First-principles data

Ba2SrIrO6 (C2/m), (001) surface, ending in half a plane of Sr over O, from the bulk band edges
functional: r²SCAN
ionization energy: 2.33 eV

SnVI4 (C2/m)
functional: r²SCAN+U+rVV10
hull distance: 27 meV/atom
ρ: 5.06 g cm⁻³
formation energy E_f calculated with spin–orbit coupling (SOC): -0.602 eV/atom

Bi4Te1.5Se1.5 (R-3m), random alloy
functional: r²SCAN+rVV10
remark: HSE06's gap comes out narrower than the semilocal one, so one of them is wrong
mean Bi–Te NN distance: 3.14 Å
mean Bi–Se NN distance: 3.01 Å

wurtzite GaN (P63mc), C on N's site next to Ge on Ga's site
functional: HSE
E_bind for EF at midgap (positive means attraction): 0.98 eV
E_bind for EF at the CBM (positive means attraction): 0.98 eV
E_bind for neutral defects (positive means attraction): 3.39 eV

Sc6Zr2N (C2/c), (100) facet, terminated by Sc3Zr over N
functional: r²SCAN
outward shift δz of outer Zr atoms with respect to mid-slab: -0.12 Å
outward shift δz of outer Sc atoms with respect to mid-slab: -0.02 Å

BaSn (Cmcm), neutral barium vacancy, Ba-rich
functional: r²SCAN
E_form: 2.28 eV

MgGeTeO6 (P-31c), aluminum atom occupying a germanium lattice site
functional: HSE
remark: further charges may be stable
(0/-) thermodynamic transition level above the valence band edge: 1.08 eV
(0/-) thermodynamic transition level below the conduction band edge: 3.65 eV

SrZn2(AsO4)2 (P21/c), Si on As's site, site 4e at 0.06 0.08 0.75
functional: r²SCAN with HSE06 band edges
remark: further charges may be stable
full width at half maximum of the emission band at 300 K for electron capture at charge 0: 0.73 eV

SrB4O7 (Pmn21), (100) facet, terminated by B over 2 O and, on the other side, terminated by SrO over B
functional: r²SCAN
average surface energy: 1.31 J/m^2
offset of occupied surface levels above the VB edge: 0.49 eV
mean surface stress (fxx + fyy)/2 (tension positive): 0.5 N/m

TlFe2Se2 (Cmcm), (010) facet, terminated by Tl over Se, from the bulk band edges
functional: r²SCAN
ionization energy: 2.86 eV

WO3 (Pbcn), copper interstitial
functional: r²SCAN with HSE06 band edges
remark: further charges may be stable
unpaired electron count at charge +3: 0.00
unpaired electron count at charge +2: 1
unpaired electron count at charge +1: 0.00

La5Gd3O12 (P1), (001) facet, terminated by La3GdO6 over LaO2 and O, from the bulk band edges
functional: r²SCAN
ionization energy: 4.43 eV